First-principles data

reaction Mo((CH3)3CN)2Cl2* + Si* → Mo((CH3)3CN)2Cl* + SiCl* on Mo(110) precovered with 11.4 Si per nm², in-plane cell area 1.75 nm² | rev-vdW-DF2 (remark: this method missed its lab check on clean surfaces' barriers; the surface itself rearranges; an adsorbed state may be short-lived) | energy barrier measured from the isolated adsorbed reactants: 0.51 eV
reaction Rh(CH2CHCH2)(CO)2* + O* → Rh(CH2CHCH)(CO)2* + OH* on Rh(111) precovered with 7.9 O per nm², in-plane cell area 1.01 nm² | RPBE//rev-vdW-DF2 (remark: the layer rearranges into a higher form than its reference, and a lower one may exist; the search may have missed a lower arrangement of the layer) | energy barrier measured from the isolated adsorbed reactants: 1.72 eV | coverage-induced shift of the transition-state energy from its clean-surface value, both relative to the gas phase: 2.71 eV
surface reaction Al(C2H5)(ads) + H(ads) → Al(ads) + C2H6(ads) on Al-terminated Ni2Al3(10-11) | optB88-vdW//rev-vdW-DF2 (remark: the same calculation in rev-vdW-DF2 missed its lab check) | energy barrier measured from the isolated adsorbed reactants: 1.79 eV
the reaction Ir(acac)3* + O* → Ir(CH3C(O)CHC(CH2)O)(acac)2* + OH* on Ir(100), acac: acetylacetonate | optB88-vdW//rev-vdW-DF2 (remark: the same calculation in rev-vdW-DF2 missed its lab check; the barrier may be too low, as DFT didn't follow the whole path) | energy barrier measured from the isolated adsorbed reactants: 0.80 eV